First-principles data

ωB97X-D3(BJ) gives the gas-phase protolysis WF6 + CH3CH2OH → W(CH3CH2O)F5 + HF a d(W–O) of the new bond in the first product of 1.81 Å, a Mayer bond order (MBO) of the newly formed W–O bond in the first product of 1.32, a q_Hirshfeld(W) in product 1 of 0.93 e, a H-F distance (new bond, second product) of 0.93 Å and a BO_Mayer(H–F) of the new bond in product 2 of 0.97.